DFT results

| compound | case | theory | remark | quadrupole coupling C_Q of ¹¹⁵In [MHz] |
|---|---|---|---|---|
| non-crystalline InGaZnO4 | In atom (bonded to 6 O; 2.97 Å from the defect) at interstitial H (charge +1; as a hydroxyl; nearest metals Zn at 2.5 Å, In at 2.6 Å, Ga at 3.0 Å, In at 3.0 Å and In at 3.2 Å) | LAK on r2SCAN geometries | such values missed their lab check, which had only other elements; a learned potential made the glass; includes a lasting rearrangement of the glass | -159 |